compound & case & theory & remark & result \\
\hline
bare β-Si3N4(0001) & C atom (bonded to H, 2 C and Hf) of intact adsorbed HfCp(NMe2)3, coverage 0.67 per nm² & HSE06 ΔSCF on r²SCAN+rVV10 geometries & its lab check passed, but had no case like this; the surface is metastable, as it has a lower form; partly dissociated, with a bond stretched by over 18%; at best metastable, as a reacted form is lower; less sure, as electrons probably drifted into a level that the hole pulls down & binding energy E_b of the carbon 1s level with respect to the vacuum level of the surface without adsorbates (calibrated to one measured line) 289.86 eV \\
bare Cu(111) slab & C atom (bonded to 3 H and C) of intact adsorbed HNEtMe, adsorbed at an areal density of 1.14/nm² & PBEsol ΔSCF on r²SCAN+rVV10 geometries & its lab check passed, but had no case like this; the hole is probably overscreened in this small cell & C 1s BE (vs. E_F, one-point calibration to experiment) 284.84 eV \\
bare Ru(0001) slab & C atom (bonded to H and 2 C, and to Ru of the surface) of intact adsorbed 2,2,6,6-tetramethyl-3,5-heptanedione (enol), adsorbed at an areal density of 0.63/nm² & RPBE ΔSCF on r²SCAN+rVV10 geometries & its lab check passed, but had no case like this & C 1s BE (vs. E_F, one-point calibration to experiment) 284.21 eV \\
O-covered Ir(111) (0.25 ML, fcc sites, 2×2) & C atom (bonded to 3 H and N; one of 4 alike) of intact adsorbed SiH2(NMe2)2, adsorbed at an areal density of 0.98/nm² & RPBE ΔSCF on r²SCAN+rVV10 geometries & its lab check passed, but had no case like this; at best metastable, as a reacted form is lower & C 1s BE (vs. E_F, one-point calibration to experiment) 285.34 eV \\
chlorinated α-Al2O3(0001) (5.1 terminal Cl/nm², 5.1 bridging OH/nm²) & C atom (in C4H10AlO; bonded to 3 H and C; 0.6 Å above the adsorbate-free surface's top heavy atom) of the adsorbed product of the step O-H* + AlMe2(OiPr) → O-AlMe(OiPr)* + CH4, adsorbed at an areal density of 0.73/nm² & HSE06 ΔSCF on r²SCAN+rVV10 geometries & its lab check passed, but had no case like this; the product may have lower forms & binding energy E_b of the carbon 1s level with respect to the vacuum level of the surface without adsorbates (calibrated to one measured line) 291.10 eV \\
bare Ta(110) slab & C atom (in C8H13Pt; bonded to 3 H and Pt, and to 2 Ta of the surface) of reacted Pt(MeCp)Me3 (split into C8H13Pt (on Ta) and CH3 (on Ta)), adsorbed at an areal density of 0.81/nm² & RPBE ΔSCF on r²SCAN+rVV10 geometries & its lab check passed, but had no case like this; other products may be lower & C 1s BE (vs. E_F, one-point calibration to experiment) 284.07 eV \\
hydroxylated α-cristobalite SiO2(101) (single silanols, 4.9 OH/nm²) & C atom (in C5H14OSbSiTe; bonded to 2 H, O and C) of the adsorbed product of the step O-Sb(OEt)2* + Te(SiMe3)2 → O-Sb(OEt)(Te(SiMe3))* + SiMe3(OEt) (earlier: Sb(OEt)3 binds at O-H and loses OEt as EtOH), adsorbed at an areal density of 0.61/nm² & HSE06 ΔSCF on r²SCAN+rVV10 geometries & its lab check passed, but had no case like this; the product may have lower forms; less sure, as electrons probably drifted into a level that the hole pulls down & binding energy E_b of the carbon 1s level with respect to the vacuum level of the surface without adsorbates (calibrated to one measured line) 291.95 eV \\
SiO2 on Si(001) & added C atom (bonded to 3 H at 1.08 to 1.09 Å and 1 O at 1.42 Å; 4.8 Å into the amorphous SiO2 from the interface) at an O dangling bond (backed by one Si) with added CH3 (charge 0; 4.8 Å into the amorphous SiO2 from the interface) in a stack & r²SCAN ΔSCF on HSE06 geometries & atoms' shifts narrowly missed their lab check; one small model of the interface & C 1s BE (vs. Si VBM, calibrated to one measured peak) 286.12 eV \\
H-terminated Ge(100)-(2×1) (one H per dimer atom) & C atom (in C4H12NSi; bonded to 3 H and C; one of 2 alike) of the adsorbed product of the step Ge-H* + SiH2(NEt2)2 → Ge-SiH2(NEt2)* + HNEt2, adsorbed at an areal density of 0.78/nm² & r²SCAN ΔSCF on r²SCAN+rVV10 geometries & its lab check passed, but had no case like this; the product may have lower forms & binding energy E_b of the carbon 1s level with respect to the vacuum level of the surface without adsorbates (calibrated to one measured line) 289.50 eV \\
hydroxylated monoclinic ZrO2(-111), with 4.5 bridging OH per nm² & C atom (bonded to 2 H and 2 C) of intact adsorbed Si(nPr)(OMe)3, coverage 0.75 per nm² & r²SCAN ΔSCF on r²SCAN+rVV10 geometries & its lab check passed, but had no case like this; a bond of the surface opens & binding energy E_b of the carbon 1s level with respect to the vacuum level of the surface without adsorbates (calibrated to one measured line) 290.18 eV \\
bare Mo(110) slab & C atom (bonded to H and 2 C, and to 2 Mo of the surface; C-C 1.52 Å, C-surface Mo 2.36 to 2.41 Å) of intact adsorbed CoCp2, adsorbed at an areal density of 0.89/nm² & r²SCAN ΔSCF on r²SCAN+rVV10 geometries & its lab check passed, but had no case like this; partly dissociated, with a bond stretched by over 18% & C 1s BE (vs. E_F, one-point calibration to experiment) 284.40 eV \\
pristine monoclinic HfO2(-111) & C atom (in C4H12NSi; bonded to 2 H, N and C; one of 2 alike) of the adsorbed product of the step SiH2(NEt2)2 → SiH2(NEt2)* + NEt2*, adsorbed at an areal density of 0.76/nm² & HSE06 ΔSCF on r²SCAN+rVV10 geometries & its lab check passed, but had no case like this; the product may have lower forms & binding energy E_b of the carbon 1s level with respect to the vacuum level of the surface without adsorbates (calibrated to one measured line) 291.28 eV \\
O-covered Pt(111) (0.25 ML, fcc sites, 2×2) & C atom (in C9H9O3Ru; bonded to 2 H and C, and to Pt of the surface) of the adsorbed product of the step Ru(dmbd)(CO)3 → C9H9O3Ru* + H* (Ru(dmbd)(CO)3 dissociates at a C-H bond of one of the diene's methyls; dmbd = 2,3-dimethylbutadiene), adsorbed at an areal density of 0.94/nm² & r²SCAN ΔSCF on r²SCAN+rVV10 geometries & its lab check passed, but had no case like this; the program warned about the relaxation's electronic state; the product may have lower forms & C 1s BE (vs. E_F, one-point calibration to experiment) 283.23 eV \\
bare InP(110) & C atom (in C2H6Al; bonded to 3 H and Al; C-Al 1.98 Å) of the adsorbed product of the step AlMe3 → AlMe2* + Me*, coverage 0.68 per nm² & HSE06 ΔSCF on r²SCAN+rVV10 geometries & its lab check passed, but had no case like this; the product may have lower forms & binding energy E_b of the carbon 1s level with respect to the vacuum level of the surface without adsorbates (calibrated to one measured line) 288.54 eV \\
bare wurtzite ZnO(10-10) & C atom (in C4H10AlO; bonded to 3 H and C; one of 2 alike) of the adsorbed product of the step AlMe2(OiPr) → AlMe(OiPr)* + Me*, coverage 0.75 per nm² & PBEsol ΔSCF on r²SCAN+rVV10 geometries & its lab check passed, but had no case like this; the product may have lower forms & binding energy E_b of the carbon 1s level with respect to the vacuum level of the surface without adsorbates (calibrated to one measured line) 289.75 eV \\
bare AlN (10-10) substrate & C atom (bonded to 3 H and N; one of 4 alike) of intact adsorbed Hf(NEtMe)4, adsorbed at an areal density of 0.59/nm² & r²SCAN ΔSCF on r²SCAN+rVV10 geometries & its lab check passed, but had no case like this; partly dissociated, with a bond stretched by over 18%; at best metastable, as a reacted form is lower & binding energy E_b of the carbon 1s level with respect to the vacuum level of the surface without adsorbates (calibrated to one measured line) 290.30 eV \\
CoSi2(111) without adsorbates, its outer trilayer consisting of one Co plane between two Si planes & C atom (bonded to O and Co; one of 7 alike) of intact adsorbed Co2(CO)8, adsorbed at an areal density of 0.91/nm² & r²SCAN ΔSCF on r²SCAN+rVV10 geometries & its lab check passed, but had no case like this; at best metastable, as a reacted form is lower & C 1s BE (vs. E_F, one-point calibration to experiment) 286.71 eV \\
bare TiN (100) substrate & C atom (in CH3In; bonded to 3 H and In) of the adsorbed product of the step InMe2* → InMe* + Me* (earlier: InMe3 dissociates at its bond to Me), adsorbed at an areal density of 0.86/nm² & r²SCAN ΔSCF on r²SCAN+rVV10 geometries & its lab check passed, but had no case like this; the program warned about the relaxation's electronic state; the product may have lower forms & C 1s BE (vs. E_F, one-point calibration to experiment) 283.97 eV \\
bare Cu2O (111) substrate & C atom (bonded to H and 2 O) of intact adsorbed HCOOH, adsorbed at an areal density of 0.81/nm² & r²SCAN ΔSCF on r²SCAN+rVV10 geometries & its lab check passed, but had no case like this; another termination may be more stable; the surface is metastable, as it has a lower form; partly dissociated, with a bond stretched by over 18%; includes a rearrangement of the slab; less sure, as electrons probably drifted into a level that the hole pulls down & binding energy E_b of the carbon 1s level with respect to the vacuum level of the surface without adsorbates (calibrated to one measured line) 293.04 eV \\
clean (010) face of orthorhombic NiSi (Pnma, shortest axis b) & C atom (bonded to O and Cr; one of 5 alike) of intact adsorbed Cr(CO)6, adsorbed at an areal density of 0.89/nm² & PBEsol ΔSCF on r²SCAN+rVV10 geometries & its lab check passed, but had no case like this; the thin slab distorts; the surface is metastable, as it has a lower form; at best metastable, as a reacted form is lower; a charge-transfer final state, so the main line may lie higher & C 1s BE (vs. E_F, one-point calibration to experiment) 286.10 eV \\
clean p(2×2)-reconstructed Si0.5Ge0.5(100) surface with asymmetric dimers & C atom (in C4H10Ga; bonded to 3 H and C; one of 2 alike) of reacted GaEt3 (split into C4H10Ga (on Ge) and C2H5 (on Si)), adsorbed at an areal density of 0.82/nm² & HSE06 ΔSCF on r²SCAN+rVV10 geometries & its lab check passed, but had no case like this; one random arrangement of the alloy; other products may be lower & binding energy E_b of the carbon 1s level with respect to the vacuum level of the surface without adsorbates (calibrated to one measured line) 289.49 eV \\
hydroxylated anatase TiO2(001), with 4.7 terminal OH per nm² & C atom (in CH3O; bonded to 3 H and O) of the adsorbed product of the step OH* + MeOH → OMe* + H2O, coverage 0.78 per nm² & PBEsol ΔSCF on r²SCAN+rVV10 geometries & the real surface's full reconstruction is left out; the product may have lower forms & binding energy E_b of the carbon 1s level with respect to the vacuum level of the surface without adsorbates (calibrated to one measured line) 291.57 eV \\
bare (010) face of beta-Ga2O3 & C atom (in CH3; bonded to 3 H, and to Ga of the surface) of reacted AlMe2(OiPr) (split into C4H10AlO (on Ga and O) and CH3 (on Ga)), adsorbed at an areal density of 0.73/nm² & PBEsol ΔSCF on r²SCAN+rVV10 geometries & its lab check passed, but had no case like this; the surface is metastable, as it has a lower form; other products may be lower & binding energy E_b of the carbon 1s level with respect to the vacuum level of the surface without adsorbates (calibrated to one measured line) 289.57 eV \\
bare W(110) slab & C atom (bonded to 3 H and Al, and to W of the surface; one of 3 alike) of intact adsorbed AlMe3, adsorbed at an areal density of 0.88/nm² & r²SCAN ΔSCF on r²SCAN+rVV10 geometries & its lab check passed, but had no case like this; at best metastable, as a reacted form is lower & C 1s BE (vs. E_F, one-point calibration to experiment) 283.36 eV \\
bare Al(111) slab & C atom (bonded to 2 F and C, and to Al of the surface; one of 2 alike) of intact adsorbed hexafluorobutadiene, adsorbed at an areal density of 0.91/nm² & r²SCAN ΔSCF on r²SCAN+rVV10 geometries & its lab check passed, but had no case like this; at best metastable, as a reacted form is lower & C 1s BE (vs. E_F, one-point calibration to experiment) 287.70 eV \\
bare Re(0001) slab & C atom (in C3H9Si; bonded to 3 H and Si; one of 2 alike) of the adsorbed product of the step SiMe3(NMe2) → SiMe3* + NMe2*, adsorbed at an areal density of 0.95/nm² & PBEsol ΔSCF on r²SCAN+rVV10 geometries & its lab check passed, but had no case like this; the product may have lower forms & C 1s BE (vs. E_F, one-point calibration to experiment) 283.75 eV \\
bare (001) surface of C54-TiSi2 & C atom (in C9H24N3Ti; bonded to 3 H and N; C-N 1.44 Å) of reacted Ti(NEtMe)4 (split into C9H24N3Ti (on Si and Ti) and C3H8N (on Ti)), adsorbed at an areal density of 0.64/nm² & PBEsol ΔSCF on r²SCAN+rVV10 geometries & its lab check passed, but had no case like this; the thin slab distorts; the surface is metastable, as it has a lower form; other products may be lower & C 1s BE (vs. E_F, one-point calibration to experiment) 285.71 eV \\
bare GaAs (110) substrate & C atom (bonded to 3 H and N; C-N 1.45 Å; one of 6 alike) of intact adsorbed Sn(NMe2)4, adsorbed at an areal density of 0.74/nm² & HSE06 ΔSCF on r²SCAN+rVV10 geometries & its lab check passed, but had no case like this; partly dissociated, with a bond stretched by over 18% & binding energy E_b of the carbon 1s level with respect to the vacuum level of the surface without adsorbates (calibrated to one measured line) 290.81 eV \\
bare Rh(111) slab & C atom (in C5H5Ru; bonded to H, 2 C and Ru; one of 5 alike) of reacted RuCp2 (split into C5H5Ru (on Rh) and C5H5 (on Rh)), adsorbed at an areal density of 1.01/nm² & RPBE ΔSCF on r²SCAN+rVV10 geometries & its lab check passed, but had no case like this; other products may be lower & C 1s BE (vs. E_F, one-point calibration to experiment) 284.49 eV \\
clean (100) facet of the cubic polymorph of TaN (distorted structure) & C atom (bonded to O and Co; one of 2 alike) of intact adsorbed dicobalt hexacarbonyl tert-butylacetylene, adsorbed at an areal density of 0.65/nm² & RPBE ΔSCF on r²SCAN+rVV10 geometries & its lab check passed, but had no case like this; the thin slab distorts; the surface is metastable, as it has a lower form; a lower magnetic state wasn't used; partly dissociated, with a bond stretched by over 18%; the slab is probably too thin, so it may be 0.4 eV off & C 1s BE (vs. E_F, one-point calibration to experiment) 285.95 eV \\
hydroxylated bixbyite Y2O3(111) surface with 3.1 bridging OH groups per nm² & C atom (in C5H7O2; bonded to 3 H and C; one of 2 alike) of reacted acetylacetone (enol) (split into C5H7O2 (on Y) and H (on O)), adsorbed at an areal density of 0.52/nm² & HSE06 ΔSCF on r²SCAN+rVV10 geometries & its lab check passed, but had no case like this; other products may be lower & binding energy E_b of the carbon 1s level with respect to the vacuum level of the surface without adsorbates (calibrated to one measured line) 289.59 eV \\